Computed values

| crystal | symmetry | system | functional | result | experiment |
|---|---|---|---|---|---|
| orthorhombic In<sub>2</sub>Ga<sub>5</sub>As<sub>2</sub>Sb<sub>5</sub> | Imm2 | - | r2SCAN | unit cell dimension a 4.321 Å; b 30.37 Å; unit cell dimension c 6.129 Å | - |
| tetragonal YZrAs | I4/mmm | - | r2SCAN | unit cell dimension a 4.079 Å; unit cell dimension c 15.96 Å | - |
| Sr2Pd4Sn3As | P-4m2 | Ni substituting for Pd (site 3 of 3), 1 in 16 | r2SCAN | unit cell dimension a 4.645 Å; unit cell dimension c 10.41 Å; doped-site bond distance d<sub>avg</sub>, averaged over the 5 nearest neighbours 2.514 Å; per-atom volume change ΔV/V<sub>0</sub> -0.863 % | - |
| scheelite-type CaMoO4 | I41/a | Pd substituting for Mo, 1 in 4 | r2SCAN | unit cell dimension a 5.225 Å; unit cell dimension c 11.45 Å; doped-site bond distance d<sub>avg</sub>, averaged over the 4 nearest neighbours 1.827 Å; per-atom volume change ΔV/V<sub>0</sub> 0.056 % | - |
| rhombohedral NaRuBi<sub>2</sub>O<sub>6</sub> | R3 | point defect S<sub>O</sub> (3-fold site), site fraction 1/18 | r2SCAN | unit cell dimension a 5.703 Å; unit cell dimension c 14.93 Å; average distance from the dopant atom to the nearest neighboring atom 2.296 Å; per-atom volume change ΔV/V<sub>0</sub> 3.954 % | - |
| trigonal ordered InSe<sub>0.875</sub>S<sub>0.125</sub> | P3m1 | - | r2SCAN+D3(BJ) | unit cell dimension a 4.005 Å; unit cell dimension c 33.57 Å | - |
| germanium phosphide (GeP) | - | point defect Si<sub>P</sub> in a sheet, site fraction 1/18 | r2SCAN | unit cell dimension a 3.651 Å; distance between the outermost atomic planes 4.552 Å; doped-site bond distance d<sub>avg</sub>, averaged over the 3 nearest neighbours 2.342 Å; relative change in area per atom 1.047 % | - |
| tetragonal Ba<sub>3</sub>PtO<sub>4</sub> | I4/mmm | point defect Fe<sub>Pt</sub>, site fraction 1/4 | r2SCAN | unit cell dimension a 6.350 Å; unit cell dimension c 7.184 Å; doped-site bond distance d<sub>avg</sub>, averaged over the 4 nearest neighbours 1.902 Å; per-atom volume change ΔV/V<sub>0</sub> -0.585 % | - |
| Al3PSb2 | P3m1 | - | r2SCAN | unit cell dimension a 4.201 Å; unit cell dimension c 20.65 Å | - |
| monoclinic Ag<sub>3</sub>In | C2/m | point defect Zn<sub>In</sub>, site fraction 1/8 | r2SCAN | unit cell dimension a 5.888 Å; b 5.887 Å; unit cell dimension c 8.859 Å; doped-site bond distance d<sub>avg</sub>, averaged over the 12 nearest neighbours 2.897 Å; per-atom volume change ΔV/V<sub>0</sub> -1.140 % | - |
| hexagonal SrTa<sub>4</sub>O<sub>11</sub> | P6<sub>3</sub>22 | point defect Sb<sub>Ta</sub> (site 1 of 2), site fraction 1/8 | r2SCAN | unit cell dimension a 6.265 Å; unit cell dimension c 12.31 Å; doped-site bond distance d<sub>avg</sub>, averaged over the 6 nearest neighbours 1.979 Å; per-atom volume change ΔV/V<sub>0</sub> -0.321 % | - |
| tetragonal Hf<sub>2</sub>Pd<sub>9</sub>Sn | P4/mmm | point defect Ta<sub>Hf</sub>, site fraction 1/4 | r2SCAN | unit cell dimension a 3.977 Å; unit cell dimension c 11.96 Å; doped-site bond distance d<sub>avg</sub>, averaged over the 12 nearest neighbours 2.777 Å; per-atom volume change ΔV/V<sub>0</sub> -0.549 % | - |
| monoclinic CoPt<sub>4</sub> | C2/m | - | r2SCAN | unit cell dimension a 8.675 Å; b 3.897 Å; unit cell dimension c 6.134 Å | - |
| MoSi2-type Ti<sub>2</sub>Pd | I4/mmm | point defect Nb<sub>Ti</sub>, site fraction 1/18 | r2SCAN | unit cell dimension a 3.106 Å; unit cell dimension c 9.965 Å; doped-site bond distance d<sub>avg</sub>, averaged over the 14 nearest neighbours 2.951 Å; per-atom volume change ΔV/V<sub>0</sub> 0.576 % | - |
| monoclinic ordered W<sub>0.5</sub>Mo<sub>0.5</sub>O<sub>2</sub> | C2/m | point defect In<sub>Mo</sub>, site fraction 1/6 | r2SCAN | unit cell dimension a 14.79 Å; b 2.888 Å; unit cell dimension c 10.84 Å; doped-site bond distance d<sub>avg</sub>, averaged over the 6 nearest neighbours 2.150 Å; per-atom volume change ΔV/V<sub>0</sub> 5.235 % | - |
| tetragonal CaRuBN | P4/nmm | point defect P<sub>N</sub>, site fraction 1/8 | r2SCAN | unit cell dimension a 3.655 Å; unit cell dimension c 8.062 Å; average distance from the dopant atom to the nearest neighboring atom 1.975 Å; per-atom volume change ΔV/V<sub>0</sub> 4.213 % | - |
| LaAlGeO5 | C2/c | - | r2SCAN | unit cell dimension a 6.677 Å; b 8.913 Å; unit cell dimension c 6.893 Å | - |
| tetragonal pentatitanium trisilicide (Ti<sub>5</sub>Si<sub>3</sub>) | I4/mcm | point defect Sn<sub>Si</sub> (10-fold site), site fraction 1/12 | r2SCAN | unit cell dimension a 6.571 Å; unit cell dimension c 11.57 Å; doped-site bond distance d<sub>avg</sub>, averaged over the 10 nearest neighbours 2.833 Å; per-atom volume change ΔV/V<sub>0</sub> 2.026 % | - |
| orthorhombic TiCoGe | Pnma | point defect Al<sub>Ge</sub>, site fraction 1/8 | r2SCAN | unit cell dimension a 6.187 Å; b 3.808 Å; unit cell dimension c 6.940 Å; doped-site bond distance d<sub>avg</sub>, averaged over the 9 nearest neighbours 2.544 Å; per-atom volume change ΔV/V<sub>0</sub> 0.376 % | - |
| high-pressure clinoenstatite (magnesium metasilicate) | C2/c | point defect C<sub>Si</sub>, 12.5% C doping | HSE06 | unit cell dimension a 9.381 Å; b 8.824 Å; unit cell dimension c 4.969 Å; doped-site bond distance d<sub>avg</sub>, averaged over the 4 nearest neighbours 1.412 Å; per-atom volume change ΔV/V<sub>0</sub> -1.886 % | - |
| beta′-molybdenum trioxide | - | point defect Zr<sub>Mo</sub> (site 2 of 2), site fraction 1/8 | r2SCAN | unit cell dimension a 7.425 Å; b 7.752 Å; unit cell dimension c 10.79 Å; doped-site bond distance d<sub>avg</sub>, averaged over the 4 nearest neighbours 2.046 Å; per-atom volume change ΔV/V<sub>0</sub> 5.150 % | - |
| trigonal Fe<sub>6</sub>Co<sub>5</sub>Pt | P-3m1 | - | r2SCAN | unit cell dimension a 4.073 Å; unit cell dimension c 9.980 Å | - |
| Ir2Si | Pnma | Ga substituting for Si, 1 in 8 | r2SCAN | unit cell dimension a 5.285 Å; b 3.996 Å; unit cell dimension c 7.680 Å; doped-site bond distance d<sub>avg</sub>, averaged over the 7 nearest neighbours 2.536 Å; per-atom volume change ΔV/V<sub>0</sub> 0.519 % | - |
| Ba2CuO3 | Immm | N substituting for O (next to 1 Cu), 6.67% N | r2SCAN | unit cell dimension a 3.827 Å; b 4.134 Å; unit cell dimension c 12.99 Å; average distance from the dopant atom to the nearest neighboring atom 1.888 Å; per-atom volume change ΔV/V<sub>0</sub> 0.651 % | - |
| tetragonal WPd<sub>7</sub> | I4/mmm | point defect Cu<sub>Pd</sub> (next to 8 Pd and 4 W), 7.14% Cu doping | r2SCAN | unit cell dimension a 3.922 Å; unit cell dimension c 15.34 Å; doped-site bond distance d<sub>avg</sub>, averaged over the 12 nearest neighbours 2.688 Å; per-atom volume change ΔV/V<sub>0</sub> -1.026 % | - |
| tetragonal Hf<sub>5</sub>Ru<sub>3</sub> | P4/mmm | point defect Au<sub>Ru</sub> (site 1 of 2), site fraction 1/12 | r2SCAN | unit cell dimension a 3.250 Å; unit cell dimension c 13.76 Å; doped-site bond distance d<sub>avg</sub>, averaged over the 8 nearest neighbours 2.865 Å; per-atom volume change ΔV/V<sub>0</sub> 0.956 % | - |
| tetragonal Rb<sub>3</sub>IrO<sub>4</sub> | I4/mmm | - | r2SCAN | unit cell dimension a 6.542 Å; unit cell dimension c 7.411 Å | - |
| kaliochalcite (KH<sub>3</sub>Cu<sub>2</sub>S<sub>2</sub>O<sub>10</sub>) | - | point defect Au<sub>Cu</sub>, site fraction 1/4 | r2SCAN | unit cell dimension a 9.224 Å; b 6.392 Å; unit cell dimension c 7.747 Å; doped-site bond distance d<sub>avg</sub>, averaged over the 4 nearest neighbours 2.158 Å; per-atom volume change ΔV/V<sub>0</sub> 4.312 % | - |
| monoclinic YGaI<sub>4</sub> | C2/m | - | r2SCAN+rVV10 | unit cell dimension a 15.62 Å; b 4.401 Å; unit cell dimension c 7.963 Å | - |
| monoclinic Ag<sub>2</sub>HgSnSe<sub>2</sub>Te<sub>2</sub> | C2 | point defect Cd<sub>Ag</sub>, site fraction 1/8 | r2SCAN | unit cell dimension a 13.99 Å; b 6.328 Å; unit cell dimension c 6.306 Å; doped-site bond distance d<sub>avg</sub>, averaged over the 4 nearest neighbours 2.759 Å; per-atom volume change ΔV/V<sub>0</sub> 1.290 % | - |
| hexagonal LaCo<sub>3</sub>Ga<sub>2</sub> | P6/mmm | - | r2SCAN | unit cell dimension a 8.978 Å; unit cell dimension c 4.009 Å | a = 8.892, c = 4.176 Å (HoNi2.6Ga2.4 type) |
| trigonal Co<sub>3</sub>Cu<sub>4</sub>Al | P3m1 | - | PBEsol | unit cell dimension a 2.535 Å; unit cell dimension c 16.40 Å | - |